DFT results

With r2SCAN meta-GGA, we obtain for Mg on Si's site next to Mg on Si's site in 4H-SiC (space group P63mc) (on the hexagonal site of Si and the quasi-cubic site of Si, net spin 2 μB at charge 0 and 3 μB at charge -1, in a metastable form at charge 0) (remark: may be a broken-symmetry spin state; the spin is unsure; such values missed their lab check) a reorganisation energy λ for q = 0, starting at the q = -1 equilibrium geometry of 0.20 eV, a Huang–Rhys S of the final charge state 0 after a vertical transition at the geometry of charge state -1 of 3.0, an effective phonon frequency ħΩ for charge state 0 in the 0/-1 configuration coordinate diagram of 50 meV, a reorganisation energy λ for q = -1, starting at the q = 0 equilibrium geometry of 0.22 eV, a Huang–Rhys S of the final charge state -1 after a vertical transition at the geometry of charge state 0 of 3.4 and an effective phonon frequency ħΩ for charge state -1 in the 0/-1 configuration coordinate diagram of 51 meV.
With r2SCAN+rVV10//rev-vdW-DF2, we obtain for N2O adsorbed on Ir(111) precovered with 7.8 Cl per nm² (1.03 nm² cell) (remark: the same calculation in rev-vdW-DF2 missed its lab check on clean surfaces; the search may have missed a lower arrangement of the layer) a surface binding energy of the adsorbate, E$_{b}$ (negative if bound) of -0.22 eV.
With rev-vdW-DF2, we obtain for H transfer from adsorbed CH$_{3}$CHCH$_{3}$ to the Mo/Si-terminated tetragonal MoSi$_{2}$(110) surface to give CH$_{3}$CCH$_{3}$* and H* a C-H bond length in the transition state (breaking bond) of 1.86 Å, a transition-state imaginary-mode wavenumber with immobile slab atoms, sign dropped of 571 cm-1, a net QTAIM charge on the adsorbate in the transition state of -0.94 e and a ΔZPE‡ (forward) of -0.15 eV.
With rev-vdW-DF2//r2SCAN+rVV10, we obtain for the reaction PH2* → PH* + H* (decomposition of an adsorbed fragment; the group's H moves to a surface C atom that is bonded to its site) at the two atoms of one dimer (C-PH2 and bare C) on diamond(001)-2×1 with H on all other surface sites (slab model with a 1.01 nm² lateral cell) (remark: r2SCAN+rVV10 missed its lab check on barriers) an E$_{a}$ of 0.56 eV and a reverse activation barrier E$_{a}$(rev) of 1.61 eV.
With HSE06 hybrid DFT, we obtain for the point defect Nb$_{\mathrm{Ge}}$ in ordered GeSe$_{0.25}$S$_{0.75}$ (space group P-1, No. 2) (ordered alloy, Wyckoff position 2i, coordinated by 3 S at an average distance of 2.44 Å) (remark: less sure for a partly filled d or f shell; a charge may not be stable) an ε(+2/+1) − E$_{v}$ of 0.05 eV, an E$_{c}$ − ε(+2/+1) of 1.59 eV, an ε(−1/−2) − E$_{v}$ of 1.59 eV and an E$_{c}$ − ε(−1/−2) of 0.05 eV.
With r2SCAN+rVV10, we obtain for the removal of one surface atom as H2O(g) on α-quartz SiO2(10-10) with 7.6 vicinal silanols per nm², after adsorbing 1.5 HCl per nm² (periodic surface cell, 1.31 nm² in area) (remark: not checked against measurements; an upper bound) a lowest removal energy found among the sites, with any ligands supplied by the surface of 1.05 eV.
With PBEsol on HSE06 geometries, we obtain for Zr$_{\mathrm{Hf}}$–Nb$_{\mathrm{Hf}}$ in monoclinic hafnia (charge -1, spin 1, about C1 symmetry, nucleus: O with 1 Zr at 1.99 Å, 1 Hf at 2.07 Å and 1 Nb at 2.12 Å, 2.12 Å from the atom with the most spin) an isotropic ¹⁷O hyperfine constant A$_{iso}$ of 3.92 MHz, an axial component of the ¹⁷O hyperfine tensor, (A∥ − A$_{iso}$)/2 of -1.12 MHz, a quadrupolar coupling constant χ of oxygen-17 of -1.37 MHz and a net spin within the atom's Voronoi cell of 0.074 electrons.
Calculations on Co$_{\mathrm{i}}$–C$_{\mathrm{Si}}$ in diamond cubic silicon (space group Fd-3m, No. 227) (total spin moment of 2 μB in the +1 charge state and 1 μB in the 0 charge state) with HISS (remark: the pair isn't bound at some charges; such values missed their lab check) yield a vertical emission energy for radiative electron capture at charge state +1 of 0.09 eV, a vertical photoionization energy for electron emission from charge state 0 of 0.84 eV, a vertical emission energy for radiative capture of a hole by the defect in charge state 0 of 0.59 eV and a vertical photoionisation energy for hole release from charge state +1 of 1.33 eV.
With PBEsol + non-self-consistent spin-orbit coupling on rescaled r2SCAN geometries, we obtain for a free-standing 0.64 nm diameter [100] nanowire of palladium monosilicide (space group Pnma, No. 62) (12 atoms/cell, cell formula Pd$_{6}$Si$_{6}$, 300 K, I ∥ wire axis) (remark: not checked against measurements; very sensitive to the Fermi level) a ballistic conductance G$_{b}$ of 1.12 G₀, a Sharvin conductance per unit cross section G$_{Sh}$/A of 0.276 ×10¹⁵ S/m², a ratio of ballistic conductance per cross-sectional area to that of the bulk of 0.460 and an electrical conductivity normalized to the bulk value for the same constant relaxation time of 0.130.
With r2SCAN meta-GGA, we obtain for a free-standing 2.53 nm diameter [100] nanowire of scandium trialuminide (space group Pm-3m, No. 221) (120 atoms/cell, cell formula Al$_{90}$Sc$_{30}$, 300 K, I ∥ wire axis) (remark: not checked against measurements) a ballistic conductance G$_{b}$ of 23.4 G₀, a Sharvin conductance per unit cross section G$_{Sh}$/A of 0.362 ×10¹⁵ S/m², a ratio of ballistic conductance per cross-sectional area to that of the bulk of 0.622 and an electrical conductivity normalized to the bulk value for the same constant relaxation time of 0.368.
With HSE06 hybrid DFT, we obtain for oxygen vacancy (V_O) close to the interface between amorphous HfO$_{2}$ and amorphous In$_{2}$O$_{3}$ (4-coordinated site (all Hf) in amorphous HfO$_{2}$, 4.1 Å away from interface 1) (remark: one site in one model; the defect moves or rebonds away from this site) a total spin magnetisation in charge state +2 of 0.00 Bohr magnetons and a shortest Hf···Hf separation across the vacancy, charge state +2 of 3.32 Å.
Calculations on vacancy-compensated Mg-doped Pca2₁ ZrO$_{2}$, Mg on 6.25% of cation sites and vacancies on 3.12% of O sites ((001) film, +2% biaxial strain, Zr$_{30}$Mg$_{2}$O$_{62}$ SQS cell, homogeneous polarization switching with polar and spacer layers interchanged) with HSE06 on r2SCAN+rVV10 geometries yield a computed band-gap energy (at the transition state) of 5.3 eV.
With HISS, we obtain for oxygen vacancy near the interface of silicon (001) with HfSiO$_{4}$ (amorphous HfSiO$_{4}$ side, 7.1 Å from Si/HfSiO$_{4}$ interface 1 at the upper Si(001) face, site with 2 Hf and 1 Si as bonded neighbors) (remark: one site in one model; shallow levels aren't counted; a nearby site is lower; a lower state of another sort isn't counted; a lower structure may be missing) a thermodynamically stable charge state with the Fermi level at the Si valence band maximum of 2 e and a stable charge state at the Si CBM of 0.00 e.
With HSE06 hybrid DFT, we obtain for v$_{\mathrm{O}}$–Ti$_{\mathrm{Zr}}$ in monoclinic zirconium dioxide (space group P2$_{1}$/c, No. 14) (charge -1, spin 1/2, on the O site with 3 Zr at a mean 2.09 Å, about C1 symmetry, nucleus: Zr with 6 O at 2.04 to 2.29 Å, 3.36 Å from the atom with the most spin) (remark: hardly checked against measurements for such a metal; the isotropic part is numerically unsure by about 3 MHz; the isotropic part lacks core polarization) an isotropic hyperfine parameter a for zirconium-91 of 16.1 MHz.
With r2SCAN+rVV10, we obtain for a Cl atom (in Cl4W; bonded to W, and to 2 W of the surface) of reacted WCl6 (split into Cl4W (on W) and 2 × Cl (on W)) on clean W(110) (coverage 0.88 × 10¹⁴ cm⁻²) (remark: other products may be lower) a d(Cl–W) of 2.59 Å, a shortest adsorbate–surface Cl–W distance of 2.60 Å, a largest Cl(adsorbate)–W(surface) bond distance of 2.63 Å and a height z (z = 0 at the top heavy atom of the adsorbate-free surface) of 2.2 Å.
With PBEsol on HSE06 geometries, we obtain for interstitial C (charge 0; 1.1 Å into the amorphous SiO2 from the interface; nearest its centre are C at 0.0 Å, O at 1.3 Å and O at 1.3 Å) in a stack of SiO2 on 4H-SiC(1-100) (remark: atoms' shifts narrowly missed their lab check; one small model of the interface) a defect-induced O 1s BE shift in the initial-state approximation (one atom, 2.8 Å from the defect center) of 0.33 eV, a defect-induced O 1s BE shift in the initial-state approximation (one atom, 2.9 Å from the defect center) of 0.61 eV, a defect-induced C 1s BE shift in the initial-state approximation (one atom, 3.1 Å from the defect center) of 0.30 eV, a defect-induced ΔE$_{B}$(O 1s) (initial state, one atom 3.3 Å from the defect center, lower of 2 distinct values there) of -0.18 eV, an initial-state O 1s BE shift due to the defect for the atom with the higher of 2 distinct values 3.3 Å from its center of 0.40 eV and a defect-induced C 1s BE shift in the initial-state approximation (one atom, 3.3 Å from the defect center) of -2.60 eV.